First-principles data

Q: What does DFT (r2SCAN) give for Ge₉O₁₇ (#4)?
A: The energy of formation is -1.74 eV/atom.

Task: estimate the learned potential, on a structure that it relaxed and DFT didn't result for a (0001) slab of ZnGaIr₄Te₄ (#164) (slab: large).
Answer: adsorption energy of H by a learned potential, on a structure that it relaxed and DFT didn't 0.23 eV, adsorption energy of OOH by a learned potential, on a structure that it relaxed and DFT didn't 4.41 eV and adsorption energy of H less that of OOH by a learned potential, on a structure that it relaxed and DFT didn't -4.18 eV

Q: What does DFT (r2SCAN) give for H at an interstitial site in VBe₂C₂ (#164)?
A: The binding energy of one added H atom is -1.37 eV, the volume that one added H atom takes up is 4.4 Å³ and the change of the cell's net moment with one H atom added is 0.05 μB.

Q: What does DFT (r2SCAN) give for NaBiS₂ (#15)?
A: The density is 5.07 g/cm³ and the energy above competing phases is 20 meV/atom.